First-principles data

We ran PBE+D3(BJ) on GaIn₃Se₃S (#156) and found that its bulk modulus is 29 GPa.
When face-centered cubic Pd is calculated with GGA-PBE, the bulk modulus is 167 GPa. Experiment gives Pd (Fm-3m) a bulk modulus of 193 GPa (fcc, 298 K, from elastic constants).